DFT results

Within band alignment in DD-RSH-CAM (as a correction to r2SCAN), a (010)-oriented orthorhombic Zn₂GaO₂N surface [Cmc2₁] (against: GaN) is found to have a barrier for electrons from GaN by DD-RSH-CAM of -0.79 eV, a barrier for holes from GaN by DD-RSH-CAM of 0.31 eV and a limiting barrier from GaN by DD-RSH-CAM of -0.79 eV.